Simulation summary

Compound	Symmetry	Case	Method	Remark	Result
ordered Ge₀.₅Si₀.₅O₂	Cmmm	(010) slab, film thickness 12.3 Å	r²SCAN+D3(BJ)-ATM	-	ionization energy 8.12 eV
ScHfIr2	P4/mmm	(110) surface, 11.0 Å film	optB88-vdW	-	computed VBM–CBM gap 0.00 eV
YIn5O9	Cm	-	hybrid DFT (HSE06)	-	computed VBM–CBM gap 2.67 eV
Pd₃Cd₄	Immm	-	SOGGA	-	average DOS within approximately ±0.4 eV of the Fermi level 0.293 states/eV per atom
CsCl-type ScCo	-	W(Sc) center, 1 out of 16	SCAN+rVV10	doubtful: the moment doesn't fit the electron count, so bands are partly filled on this k-mesh	total spin magnetic moment of the cell 8.578 Bohr magnetons; largest single-site spin moment (m_max) 1.186 Bohr magnetons
NaGaBr₄	Pnma	Se(Br) center (site 1 of 3), 1 out of 16	DFT (r2SCAN)	-	total spin magnetic moment of the cell 1 Bohr magnetons; largest single-site spin moment (m_max) 0.544 Bohr magnetons
Zr₆MoAg	C2/m	-	PET-OMat-S (machine-learned potential)	-	ΔE_f -0.01 eV per atom
Ti₂MoPd	Fm-3m	Nᵢ× center, cell size N_atoms = 32	DFT (r2SCAN)	-	maximum atomic displacement in the host lattice 0.442 Å